First-principles data

With ωB97M-V/C-PCM//B3LYP-D4, we obtain for F⁻ attack on a SiH$_{2}$F-GeH$_{3}$ cluster representing SiGe with Si–Ge bond rupture in aqueous medium (with 3 extra explicit water molecules and 1 M etchant, via an associative route) (remark: this method missed its lab check) a relative Gibbs energy of the pre-reactive complex (25 °C, separated reactants as zero) of 49.3 kJ mol⁻¹, a relative free energy ΔG of the adduct IM1 at 25 °C (separated reactants taken as zero) of -9.0 kJ mol⁻¹, a Gibbs free energy change from the separated reactants to the second intermediate, an adduct, at 25 °C of 28.7 kJ mol⁻¹, a Gibbs free energy change from the isolated reactants to transition state 3 (silicon–germanium bond scission) at 25 °C of 37.4 kJ mol⁻¹, an INT3 free energy at 25 °C referenced to infinitely separated reactants (after bond scission, with a new group on the reaction center) of 8.4 kJ mol⁻¹ and a ΔG(isolated reactants → H-transfer TS4) at 25 °C of 13.7 kJ mol⁻¹.
With r2SCAN meta-GGA, we obtain for Ru migration by the interstitial mechanism in Mo2C (Pbcn) (axes a < c < b) (remark: not checked against measurements; a lower, disordered structure isn't counted) an energy barrier for migration parallel to [001] of 0.73 eV, a migration energy for three-dimensional diffusion of 1.32 eV and an E$_{sol}$ of Ru at the highest saddle point (μ_Ru = E$_{bulk}$) of 6.03 eV.